vdW-DF run on NbP2 (space group Immm) finished: mean atomic volume = 17.2 Å^3/atom
RPA@r²SCAN run on Ta2InC (space group R3m) finished: formation energy = -0.47 eV per atom
DFT-r2SCAN run on PdNb2S4TeSe (space group Cm) finished: theoretical energy gap = 0.00 eV
optB86b-vdW run on ZnSb (space group P-1) finished: DOS within ~0.2 eV of EF = 0.106 states/eV per atom
PET-OMat-S (machine-learned potential) run on Ti2PdZn (space group I4/mmm) finished: G_VRH = 17.83 GPa, Hill-averaged Young's modulus = 50.87 GPa, C11 = 125.3 GPa, C12 = 107.1 GPa, C13 = 101.0 GPa, C33 = 178.8 GPa
MACE-MPA-0 (machine-learned potential) run on Al4NP2Sb (space group P-4m2), under biaxial strain of -1.6% in the (110) plane finished: strain energy = 3.969 meV atom⁻¹, direction-averaged in-plane stress σip (positive for tension) = -2.090 GPa
PET-OMAD-S (machine-learned potential) run on MgHgSeTe (space group R3m) (remark: without LO-TO splitting) finished: highest phonon wavenumber at q = 0 (without LO–TO splitting) = 243 cm^-1
HSEsol run on VSn (space group Cmmm) finished: theoretical energy gap = 0.00 eV
OFR2 run on CaPdAg4 (space group F-43m) finished: DOS within ~0.2 eV of EF = 0.261 states/eV per atom
DFT (LDA) run on ordered CdS0.75Se0.25 (space group Pmm2) finished: mean atomic volume = 24.5 Å^3/atom
HSE06+BSE run on Rb2CdZnF6 (space group Fm-3m) finished: binding energy of the lowest zero-momentum exciton = 1.238 eV, BSE refractive index at 589 nm = 1.573
DFT-PBEsol run on Na2HgS2 (space group I4/mmm) (remark: without LO-TO splitting) finished: highest phonon wavenumber at q = 0 (without LO–TO splitting) = 372 cm^-1
SevenNet-l3i5 (machine-learned potential) run on FePd5 (space group P-62m) finished: min. optical phonon freq. at Γ (imag. as negative) = 92.42 cm^-1
DFT (LDA) run on Sb3Al2P3As2 (space group Imm2) (remark: without LO-TO splitting) finished: highest phonon wavenumber at q = 0 (without LO–TO splitting) = 428 cm^-1
PET-OMat-S (machine-learned potential) run on rhombohedral double perovskite Ba2BiTaO6, under biaxial strain of +1% in the (10-10) plane finished: strain energy = -0.174 meV atom⁻¹, direction-averaged in-plane stress σip (positive for tension) = 1.006 GPa
r²SCAN+rVV10 run on Sn2Pb3Si3 (space group Cmm2) finished: theoretical energy gap = 0.00 eV
DFT-PBEsol run on Hf2TiSb (space group P4/mmm) (remark: without LO-TO splitting) finished: highest phonon wavenumber at q = 0 (without LO–TO splitting) = 228 cm^-1
PET-OMat-S (machine-learned potential) run on SrCaSn2S4 (space group P2/m) finished: compression modulus = 51 GPa
r²SCAN+rVV10 run on CoPdPt2Ni4Ge2Si2 (space group I4mm) finished: formation energy = -0.45 eV per atom
DFT-r2SCAN run on BiSeO (space group I4/mmm), ε_[001] = +2%, uniaxial finished: strain energy = 2.457 meV atom⁻¹, longitudinal stress in uniaxial tension (+) or compression (−) = 2.018 GPa
SevenNet-l3i5 (machine-learned potential) run on MnFeInGa (space group Pmmm) (remark: doubtful: it relaxed to a cell whose proportions differ from the given one's by over 8%) finished: compression modulus = 85 GPa
PET-OMat-S (machine-learned potential) run on Ca3PbS4 (space group P4/mmm) finished: G_VRH = 35.23 GPa, Hill-averaged Young's modulus = 86.96 GPa, polycrystalline Poisson's ratio ν (Hill average) = 0.234, longitudinal acoustic velocity (polycrystalline average) = 5.120 km/s, aggregate shear-wave velocity VS = 3.016 km/s, Debye temperature from elastic wave velocities = 343.0 K
DFT-r2SCAN run on Mg7In (space group Fm-3m) (remark: without LO-TO splitting) finished: highest phonon wavenumber at q = 0 (without LO–TO splitting) = 265 cm^-1
WC run on SnPb3STeSe2 (space group Pmm2) finished: theoretical minimum direct band gap = 0.326 eV